- Cr2PdTe6 (space group P-31m): WC net spin moment 0.6 Bohr magnetons per atom
- TaB₃ (space group R-3m, no. 166): AM05 electronic DOS in a window of about ±0.2 eV centered on the Fermi energy 0.082 states/eV per atom